| compound | system | method | remark | reaction enthalpy at 298 K [eV] |
|---|---|---|---|---|
| reaction of WCl$_{5}$(g) with 5 HI(g) to give W(s), 5/2 I2(g) and 5 HCl(g) | - | ωB97M(2) with measured sublimation enthalpies | the same calculation in ωB97M-V missed its lab check | 0.72 |
| the reaction Ni(CO)4(g) + 4 N2O(g) → Ni(s) + 4 CO2(g) + 4 N2(g) | - | ωB97M-V with measured sublimation enthalpies | this method missed its lab check | -14.52 |
| reaction Mo(acac)3(g) + 5/4 CH3CH2OH(g) → Mo(s) + 7/2 CH3CCC(CH3)O(g) + 15/4 H2O(g) | acac: acetylacetonate | ωB97M-V with measured sublimation enthalpies | this method missed its lab check | 7.38 |
| the reaction Ru(EtCp)2(g) + 5/6 [AlH(CH3)2]3(g) → RuAl(s) + 3/2 AlH2(CH3)(g) + 2 cyclo[C(CHCH3)CHCHCHCH](g) + 7/4 C2H4(g) + 5/2 H2(g) | - | CCSD(T) with measured sublimation enthalpies and rev-vdW-DF2's formation energy of the solid | - | 5.49 |
| reaction Rh(C2H4)2Cp(g) + 49/6 O3(g) → Rh(s) + 9 CO2(g) + 13/2 H2O(g) | - | CCSD(T) with measured sublimation enthalpies | - | -67.78 |
| reaction 1/2 [Al(N(CH3)2)3]2(g) + 1/4 [CuCl]4(g) → Cu(s) + Al(N(CH3)2)2Cl(g) + CH3NCH2(g) + 1/2 H2(g) | - | ωB97M(2) with measured sublimation enthalpies | the same calculation in ωB97M-V missed its lab check | 1.47 |
| the reaction Pt(acac)2(g) + 8 O2(g) → Pt(s) + 10 CO2(g) + 7 H2(g) | acac: acetylacetonate | ωB97M(2) with measured sublimation enthalpies | the same calculation in ωB97M-V missed its lab check | -33.70 |
| balanced reaction MoBr$_{4}$(g) + 10/3 SiH$_{3}$N(CH$_{3}$)$_{2}$(g) → MoSi$_{2}$(s) + 4/3 SiHBr$_{3}$(g) + 10/3 CH$_{3}$NCH$_{2}$(g) + 6 H$_{2}$(g) | - | ωB97M(2) with measured sublimation enthalpies and rev-vdW-DF2's formation energy of the solid | the same calculation in ωB97M-V missed its lab check | 0.03 |
| reaction Ti(CH3CH(CH3)O)4(g) + 2 Al(N(CH3)2)3(g) → TiAl(s) + AlH(N(CH3)2)2(g) + 4 CH3CHCH2(g) + 4 HCN(g) + 4 CO(g) + 23/2 H2(g) | - | ωB97M-V with measured sublimation enthalpies and rev-vdW-DF2's formation energy of the solid | this method missed its lab check | 19.38 |
| net deposition reaction 5 Mo(C$_{6}$H$_{6}$)$_{2}$(gas) + 3 SiCl$_{4}$(gas) + 6 H$_{2}$(gas) = Mo$_{5}$Si$_{3}$(solid) + 10 C$_{6}$H$_{6}$(gas) + 12 HCl(gas) | - | CCSD(T) with measured sublimation enthalpies and rev-vdW-DF2's formation energy of the solid | - | -2.69 |
| reaction CoCp(CO)2(g) + 6 O2(g) → Co(s) + 7 CO2(g) + 5/2 H2(g) | - | ωB97M-V with measured sublimation enthalpies | this method missed its lab check | -27.10 |
| deposition of solid Ir from one Ir(CH$_{2}$CHCH$_{2}$)$_{3}$(g) and 3/2 CH$_{3}$OH(g), releasing 3 CH$_{3}$CHCH$_{2}$(g) and 3/2 HCHO(g) | - | ωB97M(2) with measured sublimation enthalpies | the same calculation in ωB97M-V missed its lab check | 0.24 |
| reaction TiI4(g) + 6 SiHCl3(g) → TiSi2(s) + 4 SiCl3I(g) + 6 HCl(g) | - | ωB97M-V with measured sublimation enthalpies and rev-vdW-DF2's formation energy of the solid | this method missed its lab check | 3.73 |
| W(C$_{6}$H$_{6}$)$_{2}$(g) + Si$_{2}$H$_{6}$(g) → WSi$_{2}$(s) + 6 C$_{2}$H$_{2}$(g) + 3 H$_{2}$(g) | - | CCSD(T) with measured sublimation enthalpies and rev-vdW-DF2's formation energy of the solid | - | 8.58 |
| reaction Ni(tmeda)Cl2(g) + 3 SiH3N(CH3)2(g) → NiSi2(s) + tmeda(g) + 3 CH3NCH2(g) + SiCl2(g) + 6 H2(g) | tmeda: tetramethylethylenediamine | ωB97M-V with measured sublimation enthalpies and rev-vdW-DF2's formation energy of the solid | this method missed its lab check | 3.94 |
| reaction 2 Al(C2H5)3(g) + 1/3 Ru3(CO)12(g) → RuAl2(s) + 6 C2H4(g) + 4 CO(g) + 3 H2(g) | - | ωB97M-V with measured sublimation enthalpies and rev-vdW-DF2's formation energy of the solid | this method missed its lab check | 4.44 |
| reaction 1/2 [CoCl2]2(g) + 3 SiH3CH3(g) → CoSi2(s) + SiCl2(g) + 9/2 H2(g) + 3 CH3(g) | - | ωB97M-V with measured sublimation enthalpies and rev-vdW-DF2's formation energy of the solid | this method missed its lab check | 4.31 |
| the reaction 5 Ti(CH3CH(CH3)O)4(g) + 3 SiH3CH3(g) → Ti5Si3(s) + 20 CH3C(CH3)O(g) + 3/2 C2H4(g) + 16 H2(g) | - | ωB97M-V with measured sublimation enthalpies and rev-vdW-DF2's formation energy of the solid | this method missed its lab check | 26.09 |
| reaction Cu(hfac)(vtms)(g) + 2 Al(CH3)3(g) + 2 H2(g) → CuAl(s) + Al(hfac)(CH3)2(g) + vtms(g) + 4 CH4(g) | hfac: hexafluoroacetylacetonate, vtms: vinyltrimethylsilane, SiC5H12 | ωB97M-V with measured sublimation enthalpies and rev-vdW-DF2's formation energy of the solid | this method missed its lab check | -4.75 |
| reaction Ni(iPr-dad)2(g) + 15/2 AlI3(g) → NiAl(s) + 13/2 AlI(g) + 6 C2H2(g) + 4 HCN(g) + 16 HI(g) | iPr-dad: 1,4-diisopropyl-1,4-diazabutadiene | ωB97M-V with measured sublimation enthalpies and rev-vdW-DF2's formation energy of the solid | this method missed its lab check | 42.96 |
| the reaction 2 Ni(iPr-dad)2(g) + 3 [Al(CH3)2Cl]2(g) → Ni2Al3(s) + 3/2 AlCl3(g) + 3/2 AlCl(g) + 12 CH3CCH(g) + 8 HCN(g) + 22 H2(g) | iPr-dad: 1,4-diisopropyl-1,4-diazabutadiene | ωB97M(2) with measured sublimation enthalpies and rev-vdW-DF2's formation energy of the solid | the same calculation in ωB97M-V missed its lab check | 41.90 |
| reaction Ti(N(CH3)2)4(g) + 6 Al(CH3)2Cl(g) + 5/2 H2(g) → Al3Ti(s) + 3 Al(CH3)Cl2(g) + 4 CH3NCH2(g) + 9 CH4(g) | - | CCSD(T) with measured sublimation enthalpies and rev-vdW-DF2's formation energy of the solid | - | -0.39 |
| formation of solid titanium from Ti(C$_{6}$H$_{6}$)$_{2}$(g) and 18 H$_{2}$(g) with release of 12 CH$_{4}$(g) | - | ωB97M(2) with measured sublimation enthalpies | the same calculation in ωB97M-V missed its lab check | -11.60 |
| the reaction ScCp2Cl(g) + SiH3CH3(g) → ScSi(s) + 29/14 CpH(g) + 9/14 CH4(g) + HCl(g) | - | ωB97M(2) with measured sublimation enthalpies and rev-vdW-DF2's formation energy of the solid | the same calculation in ωB97M-V missed its lab check | 2.78 |
| reaction Ru(acac)2(CO)2(g) + 5 O2(g) → Ru(s) + 4 CO2(g) + 8 CO(g) + 7 H2(g) | acac: acetylacetonate | ωB97M-V with measured sublimation enthalpies | this method missed its lab check | -13.60 |
| Ni(CO)$_{4}$(g) + 2 SiH$_{3}$Cl(g) → NiSi(s) + SiH$_{2}$Cl$_{2}$(g) + 4 CO(g) + 2 H$_{2}$(g) | - | ωB97M-V with measured sublimation enthalpies and rev-vdW-DF2's formation energy of the solid | this method missed its lab check | -0.50 |
| reaction 5 Ni(CH2CHCH2)Cp(g) + 13 Al(C2H5)3(g) → Ni5Al3(s) + 5 Al(C2H5)2Cp(g) + 5 Al(CH2CHCH2)(C2H5)2(g) + 19 C2H4(g) + 19/2 H2(g) | - | ωB97M(2) with measured sublimation enthalpies and rev-vdW-DF2's formation energy of the solid | the same calculation in ωB97M-V missed its lab check | 13.65 |
| reaction Ti(CH3)2Cp2(g) + SiH3N(CH3)2(g) → TiSi(s) + 16/7 CpH(g) + HN(CH3)2(g) + H2(g) + 4/7 CH4(g) | - | CCSD(T) with measured sublimation enthalpies and rev-vdW-DF2's formation energy of the solid | - | 0.85 |
| reaction 1/2 [Cu(iPr-amd)]2(g) + 3 Al(C2H5)3(g) → CuAl2(s) + Al(iPr-amd)(C2H5)2(g) + 7/2 C2H4(g) + 7/2 C2H6(g) | iPr-amd: N,N'-diisopropylacetamidinate | ωB97M-V with measured sublimation enthalpies and rev-vdW-DF2's formation energy of the solid | this method missed its lab check | -1.94 |